Calculated properties

* CH2C(C)OH adsorbed on Ir(100): optB88-vdW//rev-vdW-DF2 (remark: the same calculation in rev-vdW-DF2 missed its lab check) formation energy E$_f$ with respect to gaseous CH$_4$, H$_2$O and H$_2$ 2.70 eV